| crystal | symmetry | theory | E_f [eV/atom] | experiment |
|---|---|---|---|---|
| Zn3In2O6 | P1 | HSE06 | -1.55 | - |
| hexagonal CaZn₂ | #194 | r2SCAN | -0.30 | CaZn2 (Imma): formation enthalpy -22.5 kcal/mol (298 K) |